Simulation summary

rev-vdW-DF2 predicts that Al(N(CH3)2)3 adsorbed on Al/Sc-terminated Al3Sc(111) precovered with 7.9 Br per nm² (A = 2.03 nm²) has an intramolecular Al–N bond length of the adsorbed species of 1.79 Å and an intramolecular C–N bond length of the adsorbed species of 1.45 Å.

rev-vdW-DF2 predicts that Al(dmap)Cl adsorbed on Al-terminated NiAl(100) (dmap: 1-dimethylamino-2-propoxide) has an intramolecular Al–N bond length of the adsorbed species of 2.07 Å, a longest C-N bond length in the adsorbate of 1.49 Å and an intramolecular Al–Cl bond length of the adsorbed species of 2.51 Å.